Calculated properties

Formula & Case & Functional & Remark & Intrinsic coercive field from the path's steepest slope (forward) [MV/cm] & Intrinsic coercive field from the path's steepest slope (backward) [MV/cm] \\
\hline
polar orthorhombic (Pca21) Hf0.5Zr0.5O2 with Al on 6.25% of the cation sites and Ta on 6.25% of the cation sites & (001) film, 0% biaxial strain, Hf14Zr14Al2Ta2O64 SQS cell, homogeneous polarization switching via the tetragonal phase & PBEsol & the same calculation in r2SCAN+rVV10 missed its lab check; the tetragonal structure is distorted; real films switch at far lower fields & 10.6 & 11.0 \\
Hf0.25Zr0.75O2 (polar orthorhombic Pca2₁) doped with Ba on 6.25% of the cation sublattice and charge-balanced by vacancies on 3.12% of O sites & fully relaxed, one Zr23Hf7Ba2O62 SQS, uniform shift-across (SA) switching path through Pbcm, O passing through the cation planes & r²SCAN+rVV10 & this method missed its lab check; real films switch at far lower fields & 15.6 & 15.5 \\
Ca-Ti co-doped wurtzite GaN with 16.7% Ca and 16.7% Ti on the cation sites & (0001) film, 0% biaxial strain, Ga32Ca8Ti8N48 SQS cell, homogeneous polarization switching via the h-BN-like structure & LDA & the same calculation in r2SCAN+rVV10 missed its lab check; real films switch at far lower fields & 28.4 & 27.5 \\
polar orthorhombic (Pca21) ZrO2 with Mg on 3.12% of the cation sites and Mo on 3.12% of the cation sites & stress-free, one quasi-random Zr30MgMoO64 cell, uniform polarization reversal with the polar and spacer layers swapping roles & PBEsol & the same calculation in r2SCAN+rVV10 missed its lab check; another path to the same state is lower; real films switch at far lower fields & 12.7 & 11.6 \\
Sc,F-codoped polar orthorhombic Hf0.5Zr0.5O2 (Pca2₁) with Sc on 3.12% of cation sites and F on 1.56% of anion sites & zero stress, single Zr16Hf15ScO63F SQS cell, homogeneous polarization switching with polar and spacer layers interchanged & r²SCAN+rVV10 & this method missed its lab check; another path to the same state is lower; real films switch at far lower fields & 17.5 & 15.5 \\
polar orthorhombic (Pca21) HfO2 with Al on 12.5% of the cation sites and W on 6.25% of the cation sites & stress-free, one Hf26Al4W2O64 SQS, homogeneous ferroelectric reversal along the tetragonal-mediated path & PBEsol & the same calculation in r2SCAN+rVV10 missed its lab check; probably an upper bound; the tetragonal structure is distorted; real films switch at far lower fields & 14.5 & 22.2 \\
polar o-phase (Pca21) HfO2 containing uncompensated O vacancies at a site concentration of 3.12% & (001) film, -2% biaxial, Hf32O62 cell, uniform reversal (polar and spacer layers interchange) & r²SCAN & the same calculation in r2SCAN+rVV10 missed its lab check; real films switch at far lower fields & 19.6 & 16.2 \\
HfO2 (polar orthorhombic Pca2₁) doped with Y on 6.25% of the cation sublattice and charge-balanced by vacancies on 1.56% of O sites & (001) film, -3% biaxial strain, Hf30Y2O63 SQS cell, homogeneous polarization switching via the tetragonal phase & PBEsol & the same calculation in r2SCAN+rVV10 missed its lab check; real films switch at far lower fields & 14.3 & 12.1 \\
polar orthorhombic (Pca21) HfO2 with Sc on 3.12% of the cation sites and P on 3.12% of the cation sites & stress-free, one Hf30ScPO64 SQS, homogeneous ferroelectric reversal along the tetragonal-mediated path & LDA & the same calculation in r2SCAN+rVV10 missed its lab check; the tetragonal structure is distorted; real films switch at far lower fields & 46.1 & 21.2 \\
polar orthorhombic (Pca21) Hf0.5Zr0.5O2 with Ba on 3.12% of the cation sites and compensating vacancies on 1.56% of the O sites & (001) film at -3% biaxial strain, one quasi-random Zr16Hf15BaO63 cell, uniform polarization reversal with oxygen crossing the cation planes, through Pbcm & r²SCAN+rVV10 & this method missed its lab check; real films switch at far lower fields & 17.0 & 18.5 \\
ZnO (wurtzite), Cd content 25% of cation sites & (0001) film, 0% biaxial strain, Zn36Cd12O48 SQS cell, homogeneous polarization switching via the h-BN-like structure & LDA & the same calculation in r2SCAN+rVV10 missed its lab check; real films switch at far lower fields & 33.4 & 32.8 \\
ZrO2 (polar orthorhombic Pca2₁) doped with In on 6.25% of the cation sublattice and charge-balanced by vacancies on 1.56% of O sites & ε = -2% (biaxial), (001) film, Zr30In2O63 SQS supercell, uniform P reversal, oxygen moving across the cation planes via a Pbcm structure & r²SCAN+rVV10 & this method missed its lab check; real films switch at far lower fields & 17.6 & 16.5 \\
polar orthorhombic (Pca21) HfO2 with Gd on 6.25% of the cation sites and compensating vacancies on 1.56% of the O sites & (111) film at +1% biaxial strain, one quasi-random Hf30Gd2O63 cell, uniform polarization reversal through the tetragonal structure & PBEsol & the same calculation in r2SCAN+rVV10 missed its lab check; real films switch at far lower fields & 12.6 & 11.5 \\
wurtzite-type ZnO containing 4.17 at.% substitutional sulfur on an anion basis & homogeneous ferroelectric switching via the layered hexagonal (h-BN-like) state, Zn48O46S2 supercell, zero external stress & r²SCAN+rVV10 & this method missed its lab check; real films switch at far lower fields & 20.4 & 20.5 \\
Hf0.5Zr0.5O2 (polar orthorhombic Pca2₁) doped with Mg on 6.25% of the cation sublattice and charge-balanced by vacancies on 3.12% of O sites & ε = +2% (biaxial), (111) film, Hf15Zr15Mg2O62 SQS supercell, uniform P reversal, oxygen moving across the cation planes via a Pbcm structure & LDA & the same calculation in r2SCAN+rVV10 missed its lab check; real films switch at far lower fields & 22.7 & 16.7 \\
polar orthorhombic (Pca21) Hf0.25Zr0.75O2 with Ti on 6.25% of the cation sites & stress-free, one quasi-random Zr23Hf7Ti2O64 cell, uniform polarization reversal with the polar and spacer layers swapping roles & PBEsol & the same calculation in r2SCAN+rVV10 missed its lab check; another path to the same state is lower; real films switch at far lower fields & 13.3 & 13.5 \\
ZrO2 (polar orthorhombic Pca2₁) doped with Be on 3.12% of the cation sublattice and charge-balanced by vacancies on 1.56% of O sites & ε = 0% (biaxial), (111) film, Zr31BeO63 SQS supercell, uniform P reversal, oxygen moving across the cation planes via a Pbcm structure & r²SCAN & the same calculation in r2SCAN+rVV10 missed its lab check; real films switch at far lower fields & 23.4 & 14.2 \\
polar o-phase (Pca21) Hf0.5Zr0.5O2 containing uncompensated O vacancies at a site concentration of 1.56% & (001) layer under equibiaxial strain of 0%, one Hf16Zr16O63 special quasi-random cell, domain-wall-free switching with interchange of spacer and polar sublayers & PBEsol & the same calculation in r2SCAN+rVV10 missed its lab check; real films switch at far lower fields & 14.3 & 12.0 \\
polar orthorhombic (Pca21) ZrO2 with Y on 9.38% of the cation sites and V on 9.38% of the cation sites & stress-free, one quasi-random Zr26Y3V3O64 cell, uniform polarization reversal through the tetragonal structure & r²SCAN+rVV10 & this method missed its lab check; the polar phase is strongly distorted; real films switch at far lower fields & 12.5 & 11.7 \\
polar orthorhombic (Pca21) HfO2 with Y on 6.25% of the cation sites and Nb on 6.25% of the cation sites & ε = 0% (biaxial), (001) film, Hf28Y2Nb2O64 SQS supercell, uniform P reversal, oxygen moving across the cation planes via a Pbcm structure & r²SCAN+rVV10 & this method missed its lab check; real films switch at far lower fields & 17.4 & 17.3 \\
wurtzite AlN with Mg on 8.33% of the cation sites and Ti on 8.33% of the cation sites & (0001) film at -2% biaxial strain, one quasi-random Al40Mg4Ti4N48 cell, uniform polarization reversal through the layered hexagonal structure & LDA & the same calculation in r2SCAN+rVV10 missed its lab check; real films switch at far lower fields & 38.2 & 36.6 \\
GaN (wurtzite), Lu content 33.3% of cation sites & (0001) film, +1% biaxial strain, Ga32Lu16N48 SQS cell, homogeneous polarization switching via the h-BN-like structure & r²SCAN & the same calculation in r2SCAN+rVV10 missed its lab check; real films switch at far lower fields & 25.2 & 25.2 \\
wurtzite AlN with Ca on 8.33% of the cation sites and Zr on 8.33% of the cation sites & (0001) film at +2% biaxial strain, one quasi-random Al40Ca4Zr4N48 cell, uniform polarization reversal through the layered hexagonal structure & LDA & the same calculation in r2SCAN+rVV10 missed its lab check; real films switch at far lower fields & 20.2 & 19.6 \\
Ca-Ti co-doped wurtzite AlN with 8.33% Ca and 8.33% Ti on the cation sites & (0001) film, -2% biaxial strain, Al40Ca4Ti4N48 SQS cell, homogeneous polarization switching via the h-BN-like structure & PBEsol & the same calculation in r2SCAN+rVV10 missed its lab check; real films switch at far lower fields & 37.9 & 37.1 \\
polar orthorhombic (Pca21) ZrO2 with Ba on 3.12% of the cation sites and Ta on 6.25% of the cation sites & stress-free, one quasi-random Zr29Ta2BaO64 cell, uniform polarization reversal through the tetragonal structure & PBEsol & the same calculation in r2SCAN+rVV10 missed its lab check; real films switch at far lower fields & 11.9 & 10.8 \\
HfO2 (polar orthorhombic Pca2₁) doped with Sr on 6.25% of the cation sublattice and charge-balanced by vacancies on 3.12% of O sites & ε = 0% (biaxial), (111) film, Hf30Sr2O62 SQS supercell, uniform P reversal, oxygen moving across the cation planes via a Pbcm structure & r²SCAN+rVV10 & this method missed its lab check; real films switch at far lower fields & 19.0 & 18.1 \\
Ca-Sn co-doped wurtzite GaN with 16.7% Ca and 16.7% Sn on the cation sites & 0 GPa, one Ga32Ca8Sn8N48 quasirandom supercell, spatially uniform +P to −P switching through P6_3/mmc & PBEsol & the same calculation in r2SCAN+rVV10 missed its lab check; real films switch at far lower fields & 29.1 & 27.9 \\
polar orthorhombic (Pca21) HfO2 with La on 6.25% of the cation sites and Ta on 6.25% of the cation sites & (001) film at 0% biaxial strain, one quasi-random Hf28La2Ta2O64 cell, uniform polarization reversal with the polar and spacer layers swapping roles & PBEsol & the same calculation in r2SCAN+rVV10 missed its lab check; real films switch at far lower fields & 12.3 & 11.3 \\
ZnO (wurtzite), Be content 8.33% of cation sites & (0001) film, -3% biaxial strain, Zn44Be4O48 SQS cell, homogeneous polarization switching via the h-BN-like structure & r²SCAN+rVV10 & this method missed its lab check; real films switch at far lower fields & 46.9 & 47.1 \\
polar orthorhombic HfO2 with Sn substituting for 6.25% of the cations & (001) layer under equibiaxial strain of -2%, one Hf30Sn2O64 special quasi-random cell, domain-wall-free switching with interchange of spacer and polar sublayers & r²SCAN & the same calculation in r2SCAN+rVV10 missed its lab check; real films switch at far lower fields & 20.2 & 20.1 \\
wurtzite GaN with Mg on 8.33% of the cation sites and Ti on 8.33% of the cation sites & (0001) film at +2% biaxial strain, one quasi-random Ga40Mg4Ti4N48 cell, uniform polarization reversal through the layered hexagonal structure & PBEsol & the same calculation in r2SCAN+rVV10 missed its lab check; real films switch at far lower fields & 26.9 & 26.0 \\
wurtzite AlN with Mg on 8.33% of the cation sites and Si on 8.33% of the cation sites & (0001) film at +3% biaxial strain, one quasi-random Al40Mg4Si4N48 cell, uniform polarization reversal through the layered hexagonal structure & r²SCAN+rVV10 & this method missed its lab check; real films switch at far lower fields & 24.3 & 24.4 \\